Simulation summary

m-hafnium oxide, H interstitial defect complexed with Ba substituting for Hf (H_i–Ba_Hf), q = 0, S = 1/2, approximately C1 symmetry | PBEsol on HSE06 geometries (remark: this charge is never the stable one) | N↑ − N↓ summed over all Ba atoms: 0.03 electrons | N↑ − N↓ summed over all H atoms: 0.00 electrons | N↑ − N↓ summed over all Hf atoms: -0.01 electrons | N↑ − N↓ summed over all O atoms: 0.98 electrons